DFT results

hybrid DFT (HSE06) gives Hg2TeI2 in Cc a formation enthalpy of -0.37 eV/atom.

DFT (r2SCAN) predicts that RbNaMoO4 in P21 has a formation enthalpy of -2.22 eV/atom.